HSE06 predicts that AcCuF₆(11-20) surface (space group R-3m) (3.6 Å film) has a surface energy σ of 0.38 J m⁻². HSE06 gives the (11-20) surface of PtAg3 (space group R-3m) (4.2 Å film) (remark: doubtful: it includes the strain energy of another functional's geometry) a surface energy σ of 1.22 J m⁻². HSE06 gives Ca₃Ni₂Ga₃(010) surface (space group C2/m) (10.2 Å film) (remark: doubtful: it includes the strain energy of another functional's geometry) a surface energy σ of 1.18 J m⁻². PET-OMat-S (machine-learned potential) predicts that Ba₂MnO₄(100) surface (space group I4/mmm) (9.8 Å film) (remark: not the ground state) has a surface energy σ of 0.79 J m⁻².